{"formula": "a-InGaZnO4 cooled at a rate of 270 × 10¹² K/s", "case": "O atom (bonded to 2 Ga and 1 Zn; 3.34 Å from the defect) at interstitial H (charge +1; as a hydroxyl; nearest metals Zn at 2.3 Å, Zn at 2.5 Å, Ga at 2.7 Å, Ga at 3.0 Å and In at 3.0 Å)", "xc": "r2SCAN", "remark": "not checked against measurements; a learned potential made the glass; without the cell's charged background, about 0.2 eV higher per unit of positive charge; with the core hole its sign may differ", "initial-state O 1s core-level binding energy shift relative to the O average in the defect-free film [eV]": 0.21, "initial-state O 1s core-level binding energy shift relative to the same atom in the defect-free structure [eV]": -0.03}
{"formula": "In-Ga-Zn oxide (amorphous, 1:1:4 metal atomic ratio)", "case": "O atom (bonded to 2 Ga and 2 Zn; 3.15 Å from the defect) at interstitial H (charge -1; as H on metal; nearest metals Zn at 1.8 Å, Ga at 1.8 Å, Zn at 2.2 Å, Zn at 2.5 Å and Zn at 2.7 Å)", "xc": "r2SCAN", "remark": "not checked against measurements; a learned potential made the glass; usually not the lowest form at this charge; without the cell's charged background, about 0.2 eV higher per unit of positive charge; with the core hole its sign may differ", "initial-state O 1s core-level binding energy shift relative to the O average in the defect-free film [eV]": -0.06, "initial-state O 1s core-level binding energy shift relative to the same atom in the defect-free structure [eV]": 0.03}
{"formula": "In-Ga-Zn oxide (amorphous, 1:3:6 metal atomic ratio)", "case": "O atom (bonded to 2 Ga and 2 Zn; 2.73 Å from the defect) at an O vacancy (charge +2; the missing O was bonded to 1 Ga and 3 Zn; nearest metals Zn at 2.3 Å, Zn at 2.5 Å, Zn at 2.6 Å, Ga at 2.8 Å and Zn at 3.2 Å)", "xc": "r2SCAN", "remark": "not checked against measurements; a learned potential made the glass; includes a lasting rearrangement of the glass; without the cell's charged background, about 0.2 eV higher per unit of positive charge; with the core hole its sign may differ", "initial-state O 1s core-level binding energy shift relative to the O average in the defect-free film [eV]": 0.49, "initial-state O 1s core-level binding energy shift relative to the same atom in the defect-free structure [eV]": 0.00}
{"formula": "In-Ga-Zn oxide (amorphous, 1:4:1 metal atomic ratio)", "case": "O atom (bonded to 1 In and 3 Ga; 2.57 Å from the defect) at interstitial H (charge -1; as a hydroxyl; nearest metals Ga at 2.3 Å, Ga at 2.4 Å, Ga at 2.6 Å, Ga at 2.7 Å and Ga at 2.8 Å)", "xc": "r2SCAN", "remark": "not checked against measurements; a learned potential made the glass; metals trap two of the electrons, and in HSE06 such forms are almost never as stable as charge +1; includes a lasting rearrangement of the glass; without the cell's charged background, about 0.2 eV higher per unit of positive charge; with the core hole its sign may differ", "initial-state O 1s core-level binding energy shift relative to the O average in the defect-free film [eV]": 0.27, "initial-state O 1s core-level binding energy shift relative to the same atom in the defect-free structure [eV]": 0.04}
{"formula": "amorphous Ga-Zn-O with Ga:Zn = 1:5", "case": "O atom (bonded to 4 Zn; 2.85 Å from the defect) at interstitial H (charge -1; as a hydroxyl; nearest metals Zn at 2.4 Å, Zn at 2.6 Å, Zn at 2.7 Å, Zn at 2.7 Å and Zn at 2.7 Å)", "xc": "r2SCAN", "remark": "not checked against measurements; a learned potential made the glass; metals trap two of the electrons, and in HSE06 such forms are almost never as stable as charge +1; includes a lasting rearrangement of the glass; without the cell's charged background, about 0.2 eV higher per unit of positive charge; with the core hole its sign may differ", "initial-state O 1s core-level binding energy shift relative to the O average in the defect-free film [eV]": -0.30, "initial-state O 1s core-level binding energy shift relative to the same atom in the defect-free structure [eV]": -0.35}